Calculated properties

* Sr2Co2Ge2C (space group C2/m): DFT-r2SCAN B0 62 GPa
* BaPd2BiSb (space group P21/m): r2SCAN+rVV10 width of the hyperbolic frequency range 0.00 eV, average interband dielectric loss factor ε″ over the 800–2500 nm band 32
* Ba3Au4Zn2In2 (space group P-3m1): DFT-r2SCAN R at λ = 450 nm 49 %, R at λ = 550 nm 53 %, R at λ = 633 nm 59 %, R at λ = 650 nm 59 %
* ordered Mg0.75Zn0.25O (space group Pmmm): DFT-r2SCAN CBM effective mass 0.34 m_e
* HgVS2 (space group Pmc21): DFT-r2SCAN net magnetization 0.00 μ_B/atom
* K3HTe (space group Pm-3m): r2SCAN+rVV10 per-atom electron population of the occupied Te(5p) states 5.3, VBM-referenced center of mass of the occupied Te 5p partial DOS -0.45 eV
* yttrium dititanate (space group C2/m): DFT-r2SCAN CBM effective mass 8.10 m_e
* Ni(CH3O2N2)2·2H2O (space group C2/c): r2SCAN+U+rVV10 O–H nearest-neighbor distance 0.99 Å, N–H nearest-neighbor distance 1.02 Å, C–O nearest-neighbor distance 1.27 Å, Ni–O nearest-neighbor distance 2.04 Å
* RaNbF6 (space group C2/m): DFT-r2SCAN electron eff. mass (16° off the (100) normal) 9.4 m_e, effective mass of electrons at an angle of 16° to the crystallographic c axis 11 m_e, electron effective mass me* along the b direction 12 m_e
* Au2Sb3 (space group R-3m): DFT-r2SCAN mean Bader charge on gold atoms -0.56 e, mean Bader charge on antimony atoms 0.37 e
* SrPtRuO6 (space group P312): DFT-r2SCAN Bader volume averaged over Sr sites 17.7 Å^3, Bader volume averaged over Pt sites 12.3 Å^3, Bader volume averaged over Ru sites 9.8 Å^3, Bader volume averaged over O sites 14.2 Å^3
* CsSrNbSe4 (space group P21/m): r2SCAN+rVV10 shifted to the HSE06 gap refractive index in the long-wavelength limit 2.33, ε_inf 5.41, n(589 nm) 2.55, long-wavelength birefringence 0.071, 589 nm birefringence 0.119, threshold energy for direct absorption of 1 per micrometer 2.76 eV
* MoCrB (space group Pnma): DFT-r2SCAN density of electronic states at εF 0.62 per eV per atom
* ordered TlIn0.5Ga0.5I2 (space group P2/m): DFT-HSE06 calculated band-gap energy 1.78 eV
* LiBaIn (space group I4/mmm): DFT-r2SCAN width of the hyperbolic frequency range 0.00 eV, average interband dielectric loss factor ε″ over the 800–2500 nm band 19
* K4CdP2 (space group R-3m): r2SCAN+rVV10 CBM effective mass 0.30 m_e
* MgPt5P (space group P4/mmm): DFT-r2SCAN density of states at the Fermi energy including spin-orbit interaction 0.41 per eV per atom, cohesion energy calculated with SO coupling 5.01 eV atom⁻¹
* Ce3(BO3)2Cl3 (space group P63/m): DFT-HSE06 calculated Eg (direct) 4.54 eV
* La2Ir4CuAs3 (space group P-4m2): DFT-r2SCAN Ir–As nearest-neighbor distance 2.40 Å, Ir–Cu nearest-neighbor distance 2.48 Å, La–Ir nearest-neighbor distance 3.21 Å
* C14H14N6O (space group Cc): r2SCAN+rVV10 shifted to the HSE06 gap refractive index in the long-wavelength limit 1.70, ε_inf 2.90, n(589 nm) 1.73, long-wavelength birefringence 0.064, 589 nm birefringence 0.069, constringence 36
* CaPdZnSn2 (space group I-4m2): DFT-r2SCAN R at λ = 450 nm 55 %, R at λ = 550 nm 46 %, R at λ = 633 nm 42 %, R at λ = 650 nm 42 %
* CePuH2Br4 (space group P-6m2): r2SCAN+rVV10 site-projected magnetic moment of Ce 0.92 μ_B, site-projected magnetic moment of Pu 4.34 μ_B
* Fr2OsO2F4 (space group C2/m): DFT-r2SCAN average volume per atom 20.0 A^3/atom
* Pd5ZnIn4 (space group P4/mmm): DFT-r2SCAN (remark: metallic, and in good metals electrons carry most of the heat) Pugh's ratio B/G 3.83, speed of longitudinal sound waves 4.22 km/s, transverse speed of sound 1.86 km/s, mean acoustic wave velocity 2.10 km/s, θD 244 K, κph,min 0.68 W/(m·K)